| Crystal | Case | Method | Remark | Integrated s spin density within the atom's PAW sphere [electrons] |
|---|---|---|---|---|
| low-density a-InGaZnO<sub>4</sub> (ρ = 5.24 g/cm³) | H atom (neighbours Zn at 1.69 Å (which has 4 O), In at 2.18 Å (5 O); nearest O at 2.27 and 2.44 Å) with the most spin in its sphere at interstitial H (charge 0; as H on metal; nearest metals Zn at 1.7 Å, In at 2.2 Å, Zn at 2.5 Å, Ga at 2.8 Å and In at 3.1 Å) | HSE06 on r2SCAN geometries | a learned potential made the glass; the structure isn't a minimum in HSE06; this form is never the stable one in HSE06 | 0.214 |